α-cristobalite SiO2(101) with 4.9 single silanols per nm², loss peak (mostly the O-H stretch of hydrogen-bonded OH bonded to Si; the lower in wavenumber of 2 such) in the infrared difference spectrum (after less before, reacting groups only, field normal to the surface, 20 cm-1 line width) of the step B-O-H* + HfCl4 → B-O-HfCl3* + HCl (earlier: BCl3 binds at O-H and loses Cl as HCl, then H2O replaces the grafted group's Cl with OH, releasing HCl (twice)), 1.6 nm² cell
functional: r2SCAN+rVV10
remark: not checked against measurements; the product may have lower forms
IR int. loss (normalized per cell, height-matched single line): 81 km/mol